Simulation summary

Sn5SbTe4 (space group R-3m) / r2SCAN+rVV10 / theoretical density: 6.58 g/cm^3 / formation energy with respect to competing phases: 15 meV atom⁻¹ / cohesion energy: 3.20 eV atom⁻¹ / DOS at the Fermi level: 0.36 per eV per atom
Mn2FeAl3 (space group C2/m) / r2SCAN, with independent particles / 248 nm k value of the film: 2.34 / film refractive index at 248 nm: 2.29
byströmite (MgO$_{6}$Sb$_{2}$) / DFT-r2SCAN / r2SCAN-BTE phonon thermal conductivity at 300 K, maximised over all directions: 32.93 W/(m K)
Cu$_{3}$SbTe$_{4}$ (space group C2/m) / r2SCAN+rVV10 / calculated E$_{g}$: 0.00 eV
Na$_{2}$O$_{6}$TeTi (space group R3) / r2SCANh / clamped-ion dielectric permittivity ε(∞): 3.41 / lowest optical phonon frequency at Γ: 165 1/cm / highest Γ-point phonon frequency including LO–TO splitting: 765 1/cm
(001) MnO$_{20}$Ru$_{4}$Sr$_{10}$ surface (space group I4/m) / DFT-r2SCAN / surface energy γ: 0.76 J/m^2
(114) CdSr$_{4}$Tl$_{3}$ surface (space group I4/mmm) / DFT-PBEsol / electron work function: 2.97 eV
(021) CHf$_{3}$Sb surface (space group Cmcm) / DFT-r2SCAN / surface energy γ: 1.88 J/m^2
Ti6N (space group P-31m) / DFT-r2SCAN / transport spin polarization (negative if minority spins dominate): 0.00 % / ħω_p (minimum over directions): 2.06 eV / highest Drude plasma frequency along any direction: 2.58 eV / resistivity–MFP product: 21.0 10⁻¹⁶ Ω m² / ρλ along the best axis: 15.4 10⁻¹⁶ Ω m² / worst-axis ρλ product: 25.8 10⁻¹⁶ Ω m²
InTeS (space group P21/c) / r2SCAN+rVV10 / lowest optical phonon frequency: -14 1/cm / highest Γ-point phonon frequency including LO–TO splitting: 322 1/cm
As$_{3}$GeSe$_{6}$ (space group R3) / rev-vdW-DF2 / volume: 26.9 Å3/atom
TiNi6Cu (space group P4/mmm), (100) surface / DFT-r2SCAN / electron work function: 4.65 eV